With MACE-MPA-0 (machine-learned potential), we obtain for ZnMgGeO₄ (Imma) a cell volume per atom of 11.0 Å^3/atom.

Calculations on the neutral V_O defect (site 1 of 4) in Sn₃GeO₈ (P2/m) (24-atom cell) with HSE06@PBE yield a computed widest gap in the density of states around E_F of 0.986 eV and a computed E_LUMO − E_HOMO of 0.986 eV.